Computed values

## ordered NiGa0.5Al0.5 (#123), +2% biaxial strain in the (110) plane
PBE results
lattice constant a: 4.080 Å
lattice constant c: 2.986 Å
density: 7.159 g/cm³
mean distance to the nearest neighbour: 2.528 Å
shortest distance from Ga to its first shell of neighbours: 2.528 Å
longest distance from Ga to its first shell of neighbours: 2.528 Å

## Ge2ZrSnO6 (P4/mmm), at 8 GPa
r²SCAN results
lattice constant a: 4.019 Å
lattice constant c: 7.973 Å
density: 5.819 g/cm³
mean distance to the nearest neighbour: 2.153 Å
mean distance from the Ge site to its 12 nearest neighbours: 2.834 Å